Simulation summary

At the DFT-PBEsol level, La3ScPt4 (P4/mmm, tetragonal) shows a theoretical density of 11.85 g/cm3, an average nearest-neighbor distance of 3.006 Å, a length of lattice vector a of 3.486 Å, a lattice constant c of 14.32 Å and an average La-site bond length (14 nearest neighbors) of 3.295 Å.

At the DFT-r2SCAN level, Y6IrO12 (R-3, rhombohedral) shows a volume per atom of 14 Å³ per atom.